Relaxed structures from a DFT study of the P vacancy at the P core of the 30° Shockley partial in InP (F-43m)

They can include metastable forms and reference structures, such as a clean host or a free molecule. Learned potentials proposed many of the starting structures, and made any amorphous part.

The defect in the dipole's cell (In288P287, charge -1), relaxed in r2SCAN:
575
Lattice="22.3452 -20.4671 0.9988 21.172 20.4671 -0.9253 0 0 16.707" pbc="T T T"
P 12.997 9.762 -0.399
In 27.546 7.22 -0.261
P 27.512 9.776 -0.264
In 15.426 10.619 -0.272
In 29.904 10.655 -0.35
P 17.887 6.387 -0.224
P 25.139 6.373 -0.198
In 20.308 7.234 -0.191
P 20.295 9.793 -0.207
In 22.71 10.654 -0.207
P 15.475 13.185 -0.246
P 22.741 13.216 -0.169
In 17.902 14.042 -0.171
In 25.153 14.1 -0.216
In 25.211 3.818 -0.136
P 17.993 16.601 -0.073
P 25.26 16.661 -0.132
In 20.423 17.473 -0.054
In 15.774 0.436 0.043
In 22.927 0.413 0.024
In 27.999 -2.979 0.236
P 13.419 -0.475 0.154
In 13.512 -3.029 0.282
P 30.536 -7.227 0.394
P 32.986 -3.739 0.369
In 6.426 -2.689 0.425
In 11.163 -6.546 0.475
In 32.957 -6.32 0.486
P 11.195 -4.033 0.503
P 8.727 -7.272 0.6
In 35.432 -2.926 0.85
P 43.011 -0.437 1.117
In 40.613 0.427 1.175
P 35.639 -0.394 1.283
In 4.637 0.482 1.271
P 4.444 3.061 1.268
In 6.884 3.89 1.342
P 6.936 6.436 1.433
In 35.934 3.884 1.517
P 9.731 -0.569 1.568
P 35.973 6.436 1.553
In 9.375 7.214 1.621
P 11.844 2.916 1.735
P 33.528 3.124 1.685
In 31.144 7.29 1.695
P 31.128 9.837 1.716
In 11.803 10.678 1.667
P 14.228 6.373 1.77
P 28.76 6.386 1.822
P 16.655 9.784 1.826
In 26.315 10.649 1.826
In 14.257 3.812 1.851
In 28.824 3.826 1.885
P 21.52 6.379 1.903
In 16.653 7.224 1.853
In 23.933 7.232 1.889
P 23.908 9.789 1.878
In 19.077 10.637 1.879
P 19.111 13.196 1.918
P 26.31 13.206 1.863
In 21.53 14.059 1.927
P 31.271 -0.452 1.976
P 19.168 2.977 1.955
P 26.423 2.97 1.956
In 21.583 3.823 1.968
P 21.618 16.616 2.022
In 24.042 17.491 1.971
P 24.169 -0.441 2.109
In 12.06 0.392 2.138
In 19.315 0.426 2.129
In 26.571 0.415 2.071
P 16.91 -0.426 2.176
P 19.551 -17.479 2.303
In 21.963 -16.623 2.262
P 22.017 -14.062 2.343
In 21.995 -6.392 2.341
P 21.925 -3.836 2.263
In 17.082 -2.979 2.293
In 24.34 -2.992 2.272
In 33.521 0.657 2.329
In 17.205 -13.194 2.397
In 24.436 -13.215 2.353
P 24.45 -10.652 2.379
P 17.204 -10.639 2.421
In 19.612 -9.794 2.377
In 26.872 -9.809 2.423
P 19.583 -7.237 2.355
P 26.86 -7.247 2.388
In 14.742 -6.398 2.436
P 14.69 -3.842 2.393
P 29.237 -3.837 2.358
In 9.89 -3.019 2.445
In 31.66 -2.95 2.394
In 29.284 -6.395 2.463
P 31.738 -10.677 2.566
In 12.372 -9.814 2.555
P 12.35 -7.266 2.592
P 34.175 -7.213 2.601
In 7.497 -6.304 2.64
P 7.459 -3.725 2.604
In 7.324 0.549 2.655
In 36.611 -6.395 2.828
P 36.677 -3.836 2.92
In 39.128 -3.005 3.017
P 3.075 -0.424 3.114
P 39.397 -0.456 3.239
In 0.671 0.436 3.154
In 37.002 0.373 3.353
P 8.107 2.948 3.426
P 37.11 2.959 3.569
P 10.582 6.318 3.741
In 34.776 7.268 3.657
In 10.55 3.727 3.765
In 32.382 3.984 3.8
P 32.346 6.513 3.784
In 12.994 7.217 3.842
P 13.011 9.792 3.777
In 29.911 10.703 3.794
In 27.554 7.245 3.909
P 27.522 9.802 3.905
In 15.436 10.641 3.904
P 15.469 13.205 3.93
P 15.503 2.969 3.971
P 30.036 2.968 3.96
In 17.931 3.814 4.028
In 25.212 3.825 4.035
P 17.878 6.372 3.952
P 25.149 6.383 3.974
In 20.299 7.222 3.986
P 20.286 9.78 3.969
In 22.7 10.636 3.971
P 22.719 13.194 4.011
In 17.896 14.049 4.008
In 25.127 14.062 3.969
In 30.126 0.388 4.103
P 22.807 2.972 4.063
P 17.971 16.607 4.111
P 25.194 16.617 4.059
In 20.399 17.473 4.116
P 27.733 -0.45 4.196
P 20.565 -0.435 4.201
In 15.605 0.421 4.219
In 22.962 0.419 4.187
In 20.711 -2.987 4.344
P 13.158 -0.434 4.336
P 23.155 -17.471 4.351
In 18.331 -16.631 4.398
In 25.576 -16.614 4.37
In 20.806 -13.211 4.435
P 23.21 -7.242 4.438
In 18.374 -6.393 4.445
P 18.309 -3.838 4.372
P 25.565 -3.845 4.38
In 27.987 -2.993 4.421
P 18.396 -14.066 4.473
P 25.638 -14.051 4.453
In 28.06 -13.2 4.521
P 20.817 -10.649 4.464
P 28.095 -10.636 4.529
In 16.002 -9.798 4.519
In 23.233 -9.801 4.463
P 15.972 -7.246 4.505
In 25.631 -6.402 4.467
P 33.001 -3.726 4.543
In 13.438 -2.981 4.452
P 13.602 -10.656 4.608
In 30.526 -9.793 4.635
P 30.54 -7.218 4.571
In 11.094 -6.337 4.639
P 11.018 -3.748 4.639
P 8.699 -7.201 4.719
In 32.962 -6.31 4.66
In 6.427 -2.96 4.84
In 35.471 -2.967 5.02
P 6.72 -0.418 5.03
In 33.604 0.65 5.128
In 4.289 0.402 5.227
P 42.931 -0.435 5.285
In 40.533 0.426 5.37
P 4.446 2.975 5.449
P 35.853 -0.469 5.485
In 6.879 3.838 5.487
P 6.927 6.4 5.614
In 35.96 3.893 5.673
P 35.982 6.442 5.733
In 9.362 7.213 5.796
In 11.799 10.68 5.843
P 11.829 2.891 5.935
P 33.571 3.102 5.856
In 31.135 7.308 5.881
P 31.117 9.855 5.872
In 14.256 3.795 6.039
In 28.813 3.832 6.026
P 14.226 6.362 5.951
P 28.754 6.393 5.991
In 16.652 7.217 6.029
P 16.65 9.779 6
In 26.309 10.625 6.006
P 26.3 13.176 6.047
P 19.177 2.975 6.127
P 26.414 2.971 6.128
In 21.59 3.82 6.143
P 21.521 6.375 6.078
In 23.933 7.221 6.063
P 23.901 9.776 6.055
In 19.072 10.627 6.055
P 19.099 13.186 6.093
In 21.513 14.045 6.104
P 31.475 -0.38 6.179
P 21.577 16.602 6.196
In 23.987 17.474 6.158
P 16.94 -0.433 6.264
P 24.142 -0.445 6.3
In 19.338 0.424 6.261
In 26.535 0.416 6.271
In 21.937 -16.618 6.438
P 21.922 -3.837 6.447
In 17.083 -2.985 6.442
P 19.525 -17.48 6.479
P 22.008 -14.056 6.521
In 24.424 -13.198 6.535
P 19.581 -7.235 6.538
In 21.994 -6.393 6.523
P 14.691 -3.854 6.507
P 29.265 -3.812 6.532
In 24.336 -2.996 6.454
In 17.213 -13.19 6.572
P 17.206 -10.635 6.604
P 24.45 -10.638 6.558
In 19.615 -9.792 6.557
In 26.874 -9.793 6.61
P 26.87 -7.231 6.569
In 14.746 -6.408 6.587
In 29.297 -6.376 6.641
In 31.691 -2.905 6.571
In 12.08 0.399 6.553
P 31.733 -10.677 6.744
In 12.369 -9.82 6.682
P 12.347 -7.271 6.663
P 34.17 -7.212 6.779
In 7.526 -6.439 6.863
P 7.52 -3.895 6.928
In 9.918 -3.095 6.885
In 36.606 -6.397 7.018
P 36.662 -3.84 7.127
In 39.105 -2.99 7.205
In 7.67 0.461 7.241
P 2.99 -0.435 7.261
In 0.608 0.438 7.306
P 39.335 -0.438 7.461
In 36.94 0.452 7.605
P 8.082 2.978 7.611
P 9.921 -0.629 7.736
P 37.107 3.009 7.759
In 34.762 7.279 7.831
In 32.368 3.901 7.945
P 10.572 6.326 7.917
P 32.352 6.456 7.94
In 10.551 3.744 7.954
In 12.991 7.219 8.016
P 13.007 9.793 7.953
In 29.908 10.636 7.984
P 15.545 2.977 8.148
P 29.999 2.999 8.124
P 17.89 6.389 8.13
In 27.545 7.216 8.091
P 20.284 9.782 8.147
P 27.511 9.771 8.086
In 15.435 10.633 8.081
In 22.698 10.63 8.148
P 15.471 13.195 8.108
In 25.111 14.035 8.147
In 30.18 0.451 8.211
P 22.801 2.967 8.245
In 17.957 3.836 8.201
In 25.21 3.816 8.217
P 25.137 6.371 8.155
In 20.309 7.227 8.162
P 22.703 13.185 8.189
In 17.896 14.044 8.184
P 25.137 16.587 8.236
P 27.783 -0.434 8.344
P 17.971 16.601 8.28
In 20.394 17.471 8.301
P 20.519 -0.431 8.388
In 15.847 0.442 8.382
In 22.927 0.412 8.375
P 23.14 -17.471 8.518
In 25.566 -16.615 8.521
P 18.285 -3.83 8.547
In 20.693 -2.983 8.52
P 13.512 -0.48 8.478
In 18.338 -16.619 8.584
P 25.633 -14.055 8.62
In 20.807 -13.205 8.617
P 20.821 -10.644 8.643
In 23.236 -9.797 8.646
P 23.216 -7.238 8.617
In 18.357 -6.388 8.621
In 25.638 -6.397 8.648
P 25.577 -3.838 8.557
In 13.541 -3.035 8.627
In 27.999 -2.98 8.591
P 18.398 -14.057 8.654
In 28.06 -13.216 8.698
P 28.095 -10.649 8.709
In 15.983 -9.795 8.694
P 15.95 -7.238 8.681
P 32.989 -3.735 8.725
P 13.573 -10.631 8.779
In 30.522 -9.797 8.815
P 30.537 -7.222 8.751
In 11.175 -6.571 8.811
In 32.959 -6.316 8.841
P 11.224 -4.056 8.811
P 8.738 -7.293 8.925
In 6.352 -3.005 9.034
In 35.436 -2.923 9.207
P 6.4 -0.447 9.238
In 4.07 0.462 9.406
P 42.962 -0.44 9.48
In 40.573 0.425 9.537
P 35.654 -0.393 9.647
P 4.409 3.001 9.623
In 6.862 3.824 9.702
P 6.924 6.384 9.8
In 35.932 3.884 9.871
P 35.969 6.438 9.906
P 9.979 -0.65 9.977
P 33.525 3.125 10.038
In 9.36 7.204 9.984
In 31.147 7.273 10.04
In 11.797 10.675 10.024
P 11.882 2.921 10.082
P 14.238 6.383 10.123
P 31.134 9.816 10.052
In 14.289 3.824 10.205
In 28.823 3.821 10.237
P 28.759 6.381 10.173
In 16.661 7.228 10.208
In 23.93 7.22 10.245
P 16.653 9.787 10.18
P 23.901 9.775 10.233
In 19.073 10.633 10.235
In 26.311 10.622 10.184
P 26.306 13.175 10.22
P 31.277 -0.451 10.33
P 19.169 2.976 10.313
P 26.421 2.967 10.309
In 21.584 3.82 10.324
P 21.517 6.375 10.259
P 19.096 13.191 10.274
In 21.511 14.046 10.288
In 26.568 0.413 10.425
P 21.572 16.602 10.383
In 23.985 17.463 10.355
P 16.933 -0.425 10.537
P 24.163 -0.44 10.464
In 12.24 0.406 10.486
In 19.333 0.426 10.487
In 21.94 -16.617 10.617
P 21.92 -3.834 10.616
In 17.097 -2.979 10.644
In 24.336 -2.992 10.625
P 19.533 -17.481 10.657
P 22.009 -14.058 10.7
In 24.428 -13.212 10.716
P 24.448 -10.65 10.738
In 19.608 -9.793 10.731
P 19.577 -7.235 10.708
In 21.99 -6.39 10.695
P 14.709 -3.851 10.739
P 29.238 -3.838 10.713
In 31.661 -2.95 10.749
In 33.529 0.658 10.686
In 17.202 -13.194 10.752
P 17.199 -10.638 10.775
In 26.874 -9.818 10.796
P 26.861 -7.254 10.75
In 14.751 -6.407 10.785
In 29.284 -6.397 10.822
In 9.969 -3.118 10.803
P 31.73 -10.684 10.924
In 12.376 -9.827 10.902
P 12.359 -7.279 10.934
P 34.172 -7.215 10.958
In 7.538 -6.459 11.027
P 7.57 -3.916 11.048
In 36.608 -6.395 11.187
In 7.84 0.411 11.17
P 36.677 -3.835 11.28
In 39.128 -3.003 11.383
P 2.971 -0.45 11.503
In 0.595 0.432 11.541
P 39.414 -0.456 11.63
In 37.015 0.372 11.725
P 8.125 2.907 11.774
P 37.106 2.96 11.926
In 34.773 7.269 12.013
In 10.574 3.714 12.112
P 10.578 6.303 12.093
P 32.343 6.513 12.14
P 13.008 9.787 12.132
In 32.382 3.984 12.155
In 12.991 7.211 12.193
In 29.931 10.63 12.155
P 15.502 2.971 12.338
P 30.035 2.967 12.314
P 17.877 6.373 12.31
P 25.145 6.375 12.331
In 20.298 7.22 12.342
In 27.552 7.23 12.264
P 20.283 9.778 12.324
P 27.523 9.783 12.263
In 15.433 10.64 12.26
In 22.698 10.632 12.325
P 15.469 13.204 12.287
In 25.125 14.05 12.325
P 22.804 2.969 12.42
In 17.931 3.815 12.387
In 25.209 3.819 12.391
P 22.716 13.189 12.363
In 17.897 14.05 12.369
P 25.187 16.604 12.414
P 27.733 -0.45 12.55
In 22.959 0.417 12.546
In 30.127 0.387 12.456
P 17.976 16.609 12.475
In 20.404 17.481 12.494
P 20.561 -0.435 12.569
In 15.642 0.424 12.59
P 23.136 -17.475 12.698
In 25.561 -16.62 12.719
P 18.307 -3.837 12.732
P 25.562 -3.844 12.733
In 20.71 -2.988 12.701
P 13.209 -0.442 12.712
In 18.327 -16.632 12.758
P 18.392 -14.066 12.829
P 25.634 -14.061 12.808
In 20.801 -13.212 12.795
P 20.812 -10.649 12.819
In 23.227 -9.8 12.819
P 23.206 -7.24 12.792
In 18.371 -6.392 12.801
In 25.627 -6.4 12.821
In 13.478 -2.992 12.807
In 27.984 -2.993 12.774
In 28.072 -13.256 12.904
P 28.099 -10.679 12.894
In 15.998 -9.798 12.875
P 15.968 -7.245 12.864
P 30.538 -7.23 12.929
P 33 -3.731 12.9
P 13.597 -10.654 12.967
In 30.521 -9.808 12.997
In 11.119 -6.373 12.997
In 32.959 -6.317 13.019
P 11.074 -3.789 13.004
P 8.748 -7.295 13.093
In 6.436 -3.041 13.166
P 6.713 -0.502 13.307
In 35.471 -2.97 13.379
In 4.3 0.388 13.546
In 33.606 0.652 13.486
P 42.987 -0.433 13.73
P 35.853 -0.471 13.848
In 40.575 0.421 13.765
P 4.439 2.953 13.78
In 6.902 3.68 13.935
In 35.959 3.894 14.032
P 6.944 6.285 13.982
P 35.979 6.444 14.09
P 33.57 3.105 14.213
In 9.353 7.173 14.163
In 31.138 7.298 14.249
In 11.792 10.662 14.202
P 11.794 2.883 14.301
P 14.216 6.355 14.305
P 28.755 6.389 14.349
P 31.123 9.841 14.255
In 14.228 3.789 14.4
In 28.813 3.83 14.381
P 21.518 6.373 14.434
In 16.644 7.216 14.385
In 23.93 7.218 14.419
P 16.652 9.779 14.354
P 23.898 9.773 14.409
In 19.075 10.635 14.411
In 26.306 10.616 14.36
P 19.117 13.195 14.448
P 26.303 13.165 14.397
P 31.475 -0.381 14.532
P 19.172 2.974 14.486
P 26.414 2.969 14.484
In 21.586 3.818 14.5
In 21.535 14.066 14.461
In 24.046 17.529 14.539
In 19.329 0.423 14.631
In 26.535 0.415 14.624
P 21.628 16.627 14.552
P 16.928 -0.434 14.652
P 24.142 -0.445 14.657
P 19.53 -17.481 14.836
In 21.942 -16.627 14.799
P 21.92 -3.837 14.804
In 17.085 -2.986 14.808
In 24.334 -2.995 14.808
P 22.008 -14.063 14.877
In 17.21 -13.189 14.929
In 24.422 -13.202 14.891
P 24.448 -10.641 14.909
In 19.611 -9.792 14.913
P 19.578 -7.235 14.894
P 26.869 -7.236 14.918
In 21.991 -6.393 14.877
P 14.694 -3.852 14.883
P 29.263 -3.814 14.885
In 31.688 -2.906 14.924
In 12.033 0.386 14.886
P 17.202 -10.634 14.961
In 12.369 -9.819 15.049
In 26.873 -9.798 14.957
P 12.351 -7.27 15.044
In 14.748 -6.407 14.951
In 29.294 -6.378 14.993
P 31.728 -10.71 15.1
P 34.167 -7.226 15.135
In 7.542 -6.504 15.202
P 7.568 -3.986 15.218
In 9.939 -3.123 15.228
In 36.603 -6.404 15.375
P 36.665 -3.846 15.485
In 39.109 -2.993 15.567
In 0.809 0.42 15.725
P 3.265 -0.395 15.766
P 39.341 -0.441 15.83
In 7.377 -0.075 15.788
P 9.847 -0.647 16.029
In 36.946 0.453 15.963
P 7.978 2.669 16.059
P 37.112 3.009 16.114
In 34.762 7.282 16.189
In 10.428 3.624 16.327
In 32.367 3.902 16.304
P 10.54 6.243 16.274
P 32.353 6.457 16.309
In 12.958 7.176 16.371
P 15.524 2.974 16.503
P 29.999 3 16.48
In 30.18 0.452 16.562
P 22.803 2.967 16.599
In 17.942 3.832 16.555
P 20.52 -0.432 16.749
P 27.784 -0.434 16.697
P 23.165 -17.478 16.87
In 18.346 -16.621 16.941
In 25.582 -16.627 16.869
P 18.286 -3.831 16.91
P 25.577 -3.837 16.908
In 20.693 -2.984 16.878
P 18.399 -14.059 17.007
P 25.643 -14.061 16.965
In 20.809 -13.208 16.971
In 28.07 -13.225 17.025
P 28.097 -10.656 17.048
P 20.822 -10.647 16.995
In 23.236 -9.798 16.997
P 15.95 -7.236 17.045
P 23.216 -7.239 16.968
In 18.358 -6.388 16.979
In 25.636 -6.395 16.995
P 13.573 -10.629 17.143
In 15.983 -9.793 17.053
In 30.523 -9.803 17.162
